Task: estimate the HSE result for the (001) surface of La2SiO4Se (Pbcm) (ending in half a plane of LaSe over O, from the bulk band edges).
Answer: ionization energy 4.6 eV

Task: estimate the r²SCAN with HSE06 band edges result for antisite magnesium on the aluminum sublattice (Mg<sub>Al</sub>) in pyrope (Mg<sub>3</sub>Al<sub>2</sub>Si<sub>3</sub>O<sub>12</sub>) (remark: further charges may be stable).
Answer: ZPL energy for electron capture by the 0 charge state 5.47 eV, structural relaxation energy after a defect of charge 0 captures an electron 2.19 eV, ⟨ħω⟩ (e⁻ capture, initial q = 0) 71 meV, lower limit of the Huang-Rhys parameter for electron capture at q = 0 30.7, classical electron capture barrier for charge state 0 1.23 eV and emission peak energy for radiative electron capture in charge state 0 3.28 eV

Q: What does r²SCAN give for the (010) surface of Li3Sr2NbN4 (Pnnm) (ending in half a plane of N over half a plane of Sr, half a plane of N and Li2Nb)?
A: The filled surface-state level above E<sub>v</sub> is 0.84 eV, the surface LUMO depth below the bulk conduction band minimum is 0.76 eV and the directionally averaged tensile surface stress is -0.3 N/m.

Task: estimate the r²SCAN+rVV10 with HSE06 band edges result for a magnesium substitutional on indium (Mg<sub>In</sub>) in ordered InAs<sub>0.75</sub>P<sub>0.25</sub> (Pmm2, no. 25) (1b (0 0.5 0.02), allowed μ<sub>i</sub> giving the lowest defect E<sub>form</sub>).
Answer: defect formation energy E^f for a mid-gap Fermi level 0.63 eV

Q: What does r²SCAN with HSE06 band edges give for antisite silver on the cadmium sublattice (Ag<sub>Cd</sub>) in wurtz-stannite AgCd<sub>2</sub>GaS<sub>4</sub>?
A: The ZPL energy for electron capture by the 0 charge state is 1.48 eV, the structural relaxation energy after a defect of charge 0 captures an electron is 0.15 eV, the emission peak energy for radiative electron capture in charge state 0 is 1.32 eV and the FWHM at 300 K of the luminescence from electron capture by a centre of charge 0 is 0.21 eV.

Q: What does HSE give for ZnGaAsS(11-20) (R3m, no. 160) (terminated by ZnGaAsS over ZnGaAsS, from the bulk band edges)?
A: The electron affinity χ is 3.6 eV.

Task: estimate the r²SCAN+rVV10 with HSE06 band edges result for antisite samarium on the sodium sublattice (Sm<sub>Na</sub>) in Na<sub>3</sub>SmBr<sub>6</sub> (R-3, no. 148) (Wyckoff 6c, x = 0, y = 0, z = 0.31, in the chemical potential limit that most favors the defect).
Answer: defect formation energy E^f for a mid-gap Fermi level -1.17 eV

Q: What does HSE give for interstitial oxygen (O<sub>i</sub>) in Pr<sub>5</sub>Si<sub>2</sub>O<sub>8</sub>(SeO<sub>3</sub>)<sub>3</sub>F (P-1, no. 2) (remark: further charges may be stable; 4f levels left out)?
A: The trap level E<sub>t</sub> − E<sub>v</sub> (2−/0) is 3.14 eV and the trap depth E<sub>c</sub> − E<sub>t</sub> (2−/0) is 2.44 eV.

Q: What does r²SCAN+rVV10 with HSE06 band edges give for an arsenic substitutional on selenium (As<sub>Se</sub>) in Rb<sub>2</sub>Pd<sub>3</sub>Se<sub>4</sub> (Fddd, no. 70)?
A: The FWHM at 300 K of the luminescence from electron capture by a centre of charge 0 is 0.25 eV.

Q: What does PBE0 give for a vacancy of Al next to interstitial H in alpha-Al2O3 (R-3c) (remark: the host may rearrange around v_Al–H_i(+1); v_Al can rearrange into a lower defect)?
A: The pair binding energy (energy released on pairing) for V<sub>Al</sub>[0] + H<sub>i</sub>[+] -> (V<sub>Al</sub>-H<sub>i</sub>)[+] is 1.86 eV.

Q: What does r²SCAN with HSE06 band edges give for a chlorine substitutional on selenium (Cl<sub>Se</sub>) in Na<sub>2</sub>Se<sub>3</sub> (Pnma, no. 62) (Wyckoff 4c, x = 0.25, y = 0.25, z = 0.84, in the chemical potential limit that most favors the defect) (remark: further charges may be stable)?
A: The defect formation energy at the valence band maximum (q = +1) is 0.89 eV and the defect formation energy at the valence band maximum (q = -1) is 1.69 eV.

Task: estimate the r²SCAN result for a neutral vacancy on the oxygen sublattice (V<sub>O</sub>) in titanite-type CaGe<sub>2</sub>O<sub>5</sub> (C2/c, no. 15) (Wyckoff site 8f, x = 0.19, y = 0.44, z = 0.93, O-rich chemical potential).
Answer: formation energy 3.9 eV